DFT results

gas-phase ligand exchange Rh(CH2CHCHCH2)Cp + AlH3 → RhH(CH2CHCHCH2) + AlH2Cp | transition-state theory with Eckart tunneling on ωB97M-V//ωB97X-D3(BJ) (remark: not checked against measurements; in ωB97M-V at 300 °C it's limited by the products' separation, so only an upper bound; one step's saddle wasn't found in DFT) | log₁₀[k_∞(100 °C)/(cm³ molec⁻¹ s⁻¹)]: -28.0 | log₁₀[k_∞(200 °C)/(cm³ molec⁻¹ s⁻¹)]: -23.5 | log₁₀[k_∞(300 °C)/(cm³ molec⁻¹ s⁻¹)]: -20.5 | log₁₀[k_∞(400 °C)/(cm³ molec⁻¹ s⁻¹)]: -18.4
reaction of Pt(CH2CHCH2)2 with Si2H6 to form Pt(CH2CHCH2)(SiH3) and SiH3CH2CHCH2 in the gas phase | transition-state theory with Eckart tunneling on PW6B95-D3(BJ)//ωB97X-D3(BJ) (remark: not checked against measurements; the pair may be trapped as a complex) | log₁₀[k_∞(100 °C)/(cm³ molec⁻¹ s⁻¹)]: -20.7 | log₁₀[k_∞(200 °C)/(cm³ molec⁻¹ s⁻¹)]: -19.4 | log₁₀[k_∞(300 °C)/(cm³ molec⁻¹ s⁻¹)]: -18.6 | log₁₀[k_∞(400 °C)/(cm³ molec⁻¹ s⁻¹)]: -18.0
gas-phase oxidative-addition pathway from Ru(CO)4 + Si2H6 to Ru(SiH3)2(CO)4 | transition-state theory with Eckart tunneling on CCSD(T)//ωB97X-D3(BJ) (remark: the same calculation in ωB97M-V missed its lab check on rates; overstated, as the saddle lies below the reactants; may be far slower at low pressure; its basis overbinds saddles with such heavy atoms, so the barrier is probably too low) | log₁₀[k_∞(100 °C)/(cm³ molec⁻¹ s⁻¹)]: -13.9 | log₁₀[k_∞(200 °C)/(cm³ molec⁻¹ s⁻¹)]: -14.2 | log₁₀[k_∞(300 °C)/(cm³ molec⁻¹ s⁻¹)]: -14.3 | log₁₀[k_∞(400 °C)/(cm³ molec⁻¹ s⁻¹)]: -14.4
gas-phase oxidative-addition pathway from Ru(CH2CHCHCH2)(CO)2 + NH3 to RuH(CH2CHCHCH2)(NH2)(CO)2 | transition-state theory with Eckart tunneling on r2SCAN-D4//ωB97X-D3(BJ) (remark: the same calculation in ωB97M-V missed its lab check on rates; part of the path wasn't followed, so the barrier may be higher; may be far slower at low pressure) | log₁₀[k_∞(100 °C)/(cm³ molec⁻¹ s⁻¹)]: -26.1 | log₁₀[k_∞(200 °C)/(cm³ molec⁻¹ s⁻¹)]: -23.5 | log₁₀[k_∞(300 °C)/(cm³ molec⁻¹ s⁻¹)]: -21.8 | log₁₀[k_∞(400 °C)/(cm³ molec⁻¹ s⁻¹)]: -20.5
gas-phase reaction Al(CH3)3 + cyclo[CH2SiH2CH2SiH2] → Al(CH2SiH2CH2SiH2CH3)(CH3)2, second reactant: a molecular model of a carbosilane ring of two Si; surface modeled: a low-k organosilicate | transition-state theory with Eckart tunneling on PW6B95-D3(BJ)//ωB97X-D3(BJ) (remark: not checked against measurements) | log₁₀[k_∞(100 °C)/(cm³ molec⁻¹ s⁻¹)]: -27.2 | log₁₀[k_∞(200 °C)/(cm³ molec⁻¹ s⁻¹)]: -24.6 | log₁₀[k_∞(300 °C)/(cm³ molec⁻¹ s⁻¹)]: -22.9 | log₁₀[k_∞(400 °C)/(cm³ molec⁻¹ s⁻¹)]: -21.7
abstraction WO2Cl2(g) + CH3(g) → WO2Cl(g) + CH3Cl(g) | transition-state theory with Eckart tunneling on CCSD(T)//ωB97X-D3(BJ) (remark: not checked against measurements; strong spin-orbit coupling is left out; its basis overbinds saddles with such heavy atoms, so the barrier is probably too low) | log₁₀[k_∞(100 °C)/(cm³ molec⁻¹ s⁻¹)]: -22.6 | log₁₀[k_∞(200 °C)/(cm³ molec⁻¹ s⁻¹)]: -20.4 | log₁₀[k_∞(300 °C)/(cm³ molec⁻¹ s⁻¹)]: -19.0 | log₁₀[k_∞(400 °C)/(cm³ molec⁻¹ s⁻¹)]: -18.1
gas-phase reaction HfI4 + Si(OSiH3)3 → HfI3 + SiI(OSiH3)3, second reactant: a molecular model of an E′ centre, which is a threefold Si with an unpaired electron; surface modeled: silica | transition-state theory with Eckart tunneling on PBE0-D3(BJ)//ωB97X-D3(BJ) (remark: not checked against measurements; another of the model's groups binds in the highest saddle, which may lie too low; overstated, as the saddle lies below the reactants; strong spin-orbit coupling is left out) | log₁₀[k_∞(100 °C)/(cm³ molec⁻¹ s⁻¹)]: -14.5 | log₁₀[k_∞(200 °C)/(cm³ molec⁻¹ s⁻¹)]: -14.9 | log₁₀[k_∞(300 °C)/(cm³ molec⁻¹ s⁻¹)]: -15.1 | log₁₀[k_∞(400 °C)/(cm³ molec⁻¹ s⁻¹)]: -15.2
reaction of SiH2I2 with Si2H6 to form SiH3SiHI2 and SiH4 in the gas phase | transition-state theory with Eckart tunneling on PBE0-D3(BJ)//ωB97X-D3(BJ) (remark: not checked against measurements) | log₁₀[k_∞(100 °C)/(cm³ molec⁻¹ s⁻¹)]: -45.3 | log₁₀[k_∞(200 °C)/(cm³ molec⁻¹ s⁻¹)]: -38.9 | log₁₀[k_∞(300 °C)/(cm³ molec⁻¹ s⁻¹)]: -34.6 | log₁₀[k_∞(400 °C)/(cm³ molec⁻¹ s⁻¹)]: -31.6